First-principles data

Crystal, Symmetry, Functional, Remark, Formation energy from the elements [eV per atom]
AgInGa4S4Se4, "P-42m, tetragonal", r²SCAN, -, -0.69
Ti5NbC2N4, "Amm2, orthorhombic", r²SCAN, -, -1.07
MgTi2Au3, "P4/mmm, tetragonal", r2SCAN+rVV10, -, -0.48
La2Al3Sn, "Pmm2, orthorhombic", HSE, -, -0.68
TiTaAl, "P6_3/mmc, hexagonal", rev-vdW-DF2, doubtful: it includes the strain energy of another functional's geometry, -0.30
HfZr2Ir6Pt3, "C2/m, monoclinic", HSE, -, -1.01
P2Se3, "P-3m1, trigonal", RPA@r2SCAN, -, 0.13
HfZrSn, "I4mm, tetragonal", LDA, -, -0.42
In4AuSb5, "I-4, tetragonal", PET-MAD-S 1.6 (machine-learned potential), -, -0.11
TiPdNiAl, "F-43m, cubic", r²SCAN, -, -0.67
Ti6Mn3TlIn2, "Cmmm, orthorhombic", HSE, -, 0.14
Nb5Sn, "Cmmm, orthorhombic", GGA-PBEsol, -, -0.12
BaZnSi3, I-4m2, r²SCAN, -, -0.17
Sr2Zn4GaSnGe2, "Amm2, orthorhombic", r2SCAN+SOC, -, -0.42
YBiO2S, P3m1, r²SCAN, -, -2.28
BaSr2O3, Immm, r²SCAN, -, -2.76
FeSn2, "Fmmm, orthorhombic", LDA, doubtful: it includes the strain energy of another functional's geometry, 0.06
Ba4Zn3CdSn4, Imm2, r²SCAN, -, -0.64
Cd3Hg2Se5, R3m, LDA, -, -0.39
TaCu3, Pm-3m, rev-vdW-DF2, -, 0.36
HfZrCuZn, "P4mm, tetragonal", r2SCAN+SOC, -, -0.18
AlGa4As5, "R3m, rhombohedral", r²SCAN, -, -0.49
InPO4, "I4_1/amd, tetragonal", r²SCAN, -, -2.26
FrAuS, "Cmcm, orthorhombic", r2SCAN+D3(BJ)-ATM, -, -0.87